Relaxed structures from a DFT study of the aqueous cleavage of the Si-Si bond of Si(OH)3-SiH2CH3 (a cluster model of carbon-doped silicon) by water; 3 further explicit waters

They can include metastable forms and fragments. Learned potentials proposed many of the starting structures.

The reactants' complex (1 C, 16 H, 7 O and 2 Si atoms, singlet), relaxed in B3LYP-D4 in a continuum of water:
26
pbc="F F F"
C 0.505 2.571 -0.013
Si -0.93 1.541 0.627
Si -0.333 -0.705 0.936
O 0.14 -1.351 -0.52
O -1.562 -1.627 1.505
O 0.854 -0.877 2.064
O 2.468 -0.28 -1.361
O -1.926 -1.727 -2.314
O -3.662 -1.802 -0.19
O 3.177 0.372 1.258
H 0.864 2.177 -0.977
H 1.345 2.547 0.699
H 0.204 3.621 -0.158
H -1.426 2.106 1.916
H -2.071 1.604 -0.332
H 0.973 -0.973 -0.918
H -2.381 -1.686 0.943
H 1.715 -0.436 1.87
H 2.316 0.539 -1.858
H 4.022 0.041 1.604
H -1.121 -1.633 -1.75
H -1.829 -2.585 -2.754
H -4.209 -1.002 -0.204
H -3.139 -1.775 -1.031
H 3.182 1.324 1.445
H 2.821 0.014 -0.49

The products' complex (1 C, 16 H, 7 O and 2 Si atoms, singlet), relaxed in B3LYP-D4 in a continuum of water:
26
pbc="F F F"
C -1.022 -0.823 2.055
Si 0.645 -1.4 2.672
Si 1.758 0.488 -1.179
O 1.239 1.425 0.082
O 1.01 1.08 -2.499
O 3.38 0.589 -1.361
O -1.047 -1.822 -1.509
O -1.456 2.202 0.105
O -1.68 0.777 -2.189
O 1.479 -1.092 -0.923
H -1.324 0.105 2.568
H -1.791 -1.589 2.243
H -0.984 -0.625 0.974
H 1.068 -2.659 2.005
H 0.613 -1.649 4.139
H 1.529 1.184 0.976
H 0.021 1.028 -2.519
H 3.795 1.465 -1.357
H -1.423 -0.944 -1.759
H -0.503 1.975 0.187
H -1.879 1.764 0.859
H 0.555 -1.425 -1.089
H -1.769 1.33 -1.369
H -2.36 1.084 -2.808
H 1.693 -0.373 2.42
H -1.547 -2.095 -0.725

An intermediate (1 C, 16 H, 7 O and 2 Si atoms, singlet), relaxed in B3LYP-D4 in a continuum of water:
26
pbc="F F F"
C -2.335 -0.645 1.515
Si -2.064 -0.623 -0.346
Si -0.435 0.96 -0.919
O -1.391 2.377 -0.671
O 0.709 1.412 0.234
O -0.006 1.206 -2.52
O 0.884 -0.695 -1.201
O 3.422 0.189 -1.675
O 1.129 -2.36 0.924
O 1.325 -0.112 2.444
H -3.148 -1.335 1.791
H -2.596 0.362 1.878
H -1.417 -0.966 2.032
H -1.752 -2.001 -0.821
H -3.336 -0.224 -1.021
H -2.217 2.426 -1.172
H 0.524 2.291 0.602
H -0.339 2.046 -2.87
H 1.807 -0.389 -1.394
H 0.962 -1.332 -0.442
H 3.522 1.04 -1.219
H 3.581 0.395 -2.61
H 1.169 -1.635 1.597
H 0.318 -2.852 1.124
H 0.592 0.001 3.067
H 1.093 0.463 1.674

An intermediate (1 C, 16 H, 7 O and 2 Si atoms, singlet), relaxed in B3LYP-D4 in a continuum of water:
26
pbc="F F F"
C -0.762 -0.04 2.877
Si 0.214 1.426 2.092
Si 1.063 1.039 -1.854
O 0.728 -0.081 -2.992
O -0.303 1.647 -1.171
O 1.924 0.399 -0.604
O 1.279 -2.253 -0.249
O -1.206 -2.127 0.099
O -2.304 -0.236 -1.134
O 1.907 2.141 -2.712
H -0.97 0.074 3.954
H -1.733 -0.161 2.363
H -0.199 -0.981 2.745
H -0.595 2.63 2.56
H 1.381 1.583 3.059
H 0.208 -0.858 -2.736
H -0.193 1.68 -0.153
H 1.531 0.715 0.277
H 1.514 -2.763 -1.04
H -1.645 -1.335 -0.438
H -1.34 -1.945 1.048
H 2.251 2.924 -2.256
H -1.659 0.509 -1.22
H -2.55 -0.481 -2.04
H -0.169 -2.166 -0.071
H 1.628 -1.341 -0.403
